Within ωB97M-V//r2SCAN+rVV10, the reaction O-H* + TiBr4 → O-TiBr3* + HBr on amorphous SiO2 surface with an OH density of 4.1 nm⁻² (1.45 nm² cell) (remark: r2SCAN+rVV10 missed its lab check on barriers; a higher saddle may lie on the way; a lower path may exist; one patch of a glass that a learned potential made; the slab has a lower form) is found to have a transition-state energy relative to the separated reactants of -0.17 eV.